DFT results

crystal & case & theory & remark & number of gauche bonds in the tails [per cell] & mean number of bonds to the surface [per molecule] & bond length from the molecule's Si to the surface's O [Å] \\
\hline
OH-terminated α-quartz SiO$_2$(0001) with 9.7 geminal OH groups per nm² & ordered monolayer of the silanetriol C10H7F17O3Si (O-H* + R-Si(OH)3 → O-Si(OH)2R* + H2O, R = 1H,1H,2H,2H-perfluorodecyl), molecules packed at 2.44 per nm², 1 to a cell & rev-vdW-DF2 & the silanes aren't cross-linked & 0 & 1 & 1.69 \\